Computed values

| crystal | symmetry | case | method | formation energy from the elements [eV/atom] |
|---|---|---|---|---|
| silver orthoborate | No. 155 | - | r2SCAN | -1.0 |
| chromium gallium carbide MAX phase | No. 194 | without spin polarization | r2SCAN | 0.0 |
| ilmenite-type CuVO3 | No. 148 | - | r2SCAN | -1.9 |
| Hg8Cd3IrTe8S4 | No. 8 | - | r2SCAN+rVV10 | -0.2 |
| C4H4I2 | No. 2 | - | r2SCAN+rVV10 | 0.2 |
| Cu6Cd3SnGe2S12 | I-42m | - | r2SCAN | -0.5 |
| Sc5SiTe5 | No. 12 | - | r2SCAN+rVV10 | -1.3 |
| CdGa4As4S | R3m | - | r2SCAN+rVV10 | -0.5 |
| Sb2Si3O9 | No. 176 | - | r2SCAN+rVV10 | -2.5 |
| AgTa2Te4 | No. 12 | - | r2SCAN+rVV10 | -0.3 |
| Zr4Rh2N | No. 227 | - | PBEsol | -1.1 |
| tristrontium silicate | No. 140 | - | r2SCAN+rVV10 | -3.3 |
| Al6C3N2 | No. 12 | - | r2SCAN | -0.7 |
| LaPt2Si2 | I4/mmm | - | r2SCAN | -1.1 |
| CsCuSe4 | No. 19 | - | r2SCAN | -0.5 |
| CaAu2Si | No. 63 | - | r2SCAN | -0.6 |
| InSiTe3 | No. 148 | - | r2SCAN+rVV10 | -0.3 |
| YMgRhIn3 | Pmma | - | r2SCAN | -0.6 |
| Mo2RuB2 | No. 128 | - | r2SCAN | -0.4 |
| ErCoGe | No. 62 | - | r2SCAN | -0.7 |
| Be26PdSe27 | No. 216 | - | HSEsol | -0.9 |
| RbLuSe2 | No. 166 | - | r2SCAN+rVV10 | -2.0 |
| CdZn2O3 | No. 36 | - | r2SCAN | -1.5 |
| Pd3InSb2 | No. 63 | - | r2SCAN | -0.5 |